Simulation summary

Within DFT-HSE06, tetragonal LiNaCl$_2$(110) (P4/mmm, no. 123) (10.7 Å thick) is found to have a calculated minimum vertical band gap of 6.592 eV.
Neutral V$_\text{Ti}$ (site 3 of 3) in monoclinic TiHf (Cm, no. 8) (supercell of 36 atoms) was studied in DFT-PBEsol, where its average outward movement of the atoms coordinating the defect site equals -0.004 Å and its maximum change in position of a host atom equals 0.099 Å.
monoclinic Zr$_2$CN(010) (C2/m, no. 12) (8.2 Å thick) was studied in RPBE (remark: doubtful: it includes the strain energy of another functional's geometry), where its surface formation energy equals 2.85 J m⁻².
rock salt neodymium monoxide(001) (5.0 Å thick) was studied in DFT-PBEsol, where its net spin moment equals 1.95 μ_B/atom.
Within MACE-MPA-0 (machine-learned potential), tetragonal SnNi$_2$Hf$_2$ (P4/mbm, no. 127) is found to have a V/N of 16.9 Å³ per atom.
Within PET-OMat-S (machine-learned potential), monoclinic Ni$_8$PdPtCo$_2$ (Pm, no. 6) is found to have a V/N of 11.7 Å³ per atom.
Within PW91, neutral Si$_\text{Ge}$ in hexagonal Ge$_3$Si$_3$N$_8$ (P$\bar{6}$, no. 174) (supercell size: 28 atoms, reference: pure elements) (remark: doubtful: it includes the strain energy of another functional's geometry) is found to have a formation enthalpy of -2.55 eV.
Hf$_\text{Ta}$ in orthorhombic Al$_9$NbTa$_2$ (Fmmm, no. 69) (site fraction 1/6) was studied in DFT-PBE, where its lattice parameter along the a axis equals 5.465 Å, its b equals 8.628 Å, its lattice constant c equals 16.39 Å, its average bond length at the dopant site (12 nearest neighbors) equals 2.857 Å and its per-atom volume change ΔV/V$_0$ equals 0.919 %.
Within DFT-r2SCAN, cubic BiCa$_6$SiN$_2$ (Fm$\bar{3}$m, no. 225) is found to have a density of states N(E) averaged over approximately E$_F$ ± 0.4 eV of 0.511 states/eV per atom.
Bi$_\text{Re}$ in a sheet of ReMoS$_4$ (with 16.7% bismuth and +1.6% equibiaxial strain in the sheet plane) was studied in WC, where its density of states N(E) averaged over approximately E$_F$ ± 0.4 eV equals 0.274 states/eV per atom.
monoclinic Zn$_2$Mg$_3$O$_5$ (C2/m, no. 12) was studied in DFT-PBE (remark: doubtful), where its hole eff. mass (directional harmonic avg.) equals 1.532 m0.
A neutral Se vacancy (site 1 of 2) in gamma-GaSe (R3m) (28-atom cell, Ga-rich) was studied in PBE+D3(BJ), where its formation enthalpy equals 1.63 eV.
Within DFT (LDA), a sheet of SnGeSe4 (P2/m) (1 layer) is found to have an ionization potential (IP) of 5.94 eV.
tetragonal Al$_2$GaAs$_3$(100) (I$\bar{4}$m2, no. 119) (4.1 Å thick) was studied in MACE-MPA-0 (machine-learned potential), where its surface formation energy equals 0.60 J m⁻².
Neutral V$_\text{O}$ (5-fold site) in rhombohedral BST50 (R3m, no. 160) (supercell size: 30 atoms, reference: pure elements) was studied in DFT-r2SCAN, where its formation enthalpy equals 5.79 eV.
Within DFT-r2SCAN, neutral V$_\text{Ca}$ in calcite (calcium carbonate) (supercell of 40 atoms) is found to have an average outward movement of the atoms coordinating the defect site of 0.138 Å and a maximum change in position of a host atom of 0.163 Å.
Within DFT-PBEsol, Se$_\text{Cl}$ in a sheet of zirconium nitride chloride (site fraction 1/8) (remark: doubtful) is found to have a workfunction of 6.52 eV.
Within r2SCAN+D3(BJ), monoclinic Nb$_2$PdS$_6$ (C2/m, no. 12) is found to have a mean interlayer distance of 5.802 Å.
rhombohedral YKS$_2$(11$\bar{2}$0) (R$\bar{3}$m, no. 166) (8.1 Å thick) was studied in SCAN, where its electron affinity χ equals 2.01 eV.
Within DFT-PBE, Cd$_\text{In}$ (site 1 of 3) in rhombohedral In$_3$Au$_2$Sb (R3m, no. 160) (site fraction 1/12) (remark: doubtful) is found to have a density of states N(E) averaged over approximately E$_F$ ± 0.4 eV of 0.324 states/eV per atom.
Within PBEsol+D3(BJ), neutral Li$_\text{i}$ in rhombohedral antimony triselenide (R$\bar{3}$m, no. 166) (supercell of 35 atoms, under selenium-rich conditions) (remark: doubtful: it includes the strain energy of another functional's geometry) is found to have a formation enthalpy of -1.15 eV.
monoclinic CsBSe$_3$(001) (P2$_1$/c, no. 14) (5.9 Å thick) was studied in PBE0@PBE, where its ionization potential (IP) equals 5.56 eV.
Within DFT (LDA), a film, in (0001) orientation, of antimony (roughly 7 Å in thickness, outermost Sb sites occupied by As) is found to have a workfunction of 5.17 eV.
trigonal ZnBeO$_2$(11$\bar{2}$0) (P3m1, no. 156) (7.4 Å thick) was studied in DFT (LDA), where its ionization potential (IP) equals 6.29 eV.
Within PET-OMat-S (machine-learned potential), Hf3ZrTi2N6 (Pm) is found to have a heat of formation of -1.79 eV atom⁻¹.
Within vdW-DF-cx, P$_\text{S}$ in 1T-hafnium disulfide (P$\bar{3}$m1, no. 164) (site fraction 1/18) is found to have a calculated largest eigenvalue gap in the neighborhood of the Fermi level of 0.425 eV and a calculated HOMO-LUMO energy gap ΔE$_{HL}$ of 0.000 eV. In the lab, undoped HfS2 (P-3m1) shows a band gap of 2.0 eV (indirect).
monoclinic Ga$_3$In$_3$Sb$_2$As$_4$(010) (Cm, no. 8) (6.4 Å thick) was studied in PBEsol0, where its calculated electronic band gap equals 1.16 eV.
The (110) surface of fluorite-type SrCl2 (Fm-3m) (22.0 Å film) was studied in DFT-r2SCAN, where its ionization potential (IP) equals 6.47 eV.
Ta$_\text{Ca}$ in tetragonal calcium diazenide (I4/mmm, no. 139) (site fraction 1/8) was studied in DFT-PBEsol, where its lattice parameter along the a axis equals 3.560 Å, its lattice constant c equals 5.868 Å, its average bond length at the dopant site (10 nearest neighbors) equals 2.370 Å and its per-atom volume change ΔV/V$_0$ equals -0.162 %.
orthorhombic AlGa$_3$P$_4$ (Amm2, no. 38) was studied in DFT-PBE (remark: doubtful), where its average electron effective mass equals 0.43 m0.
Neutral V$_\text{Co}$ in fcc cobalt (supercell size: 27 atoms, reference: pure elements) was studied in DFT-PBE (remark: doubtful: it includes the strain energy of another functional's geometry), where its formation enthalpy equals 1.89 eV. Experiment gives Co (fcc, Fm-3m) a vacancy formation energy of 1.25 eV (polycrystal, 833 to 1333 K, inferred from quenched-in internal friction, attribution to single vacancies uncertain, quenching).
Within DFT (LDA), P$_\text{N}$ in hexagonal MoTi$_2$CN$_2$ (P$\bar{6}$m2, no. 187) (site fraction 1/8) is found to have a density of states N(E) averaged over approximately E$_F$ ± 0.4 eV of 0.568 states/eV per atom.